DFT results

MoOCl4 adsorbed on Si(111), with one H on each top Si atom, coverage 0.87 per nm², intact
functional: r2SCAN+rVV10
remark: the gap nearly closes, so it's sensitive to the cell and method
shortest nonbonded distance from Mo of the adsorbed species to H of the substrate surface: 2.72 angstrom
largest-magnitude change in Mo-Cl bond length on adsorption (signed): 0.027 angstrom
largest-magnitude change in Mo-O bond length on adsorption (signed): -0.003 angstrom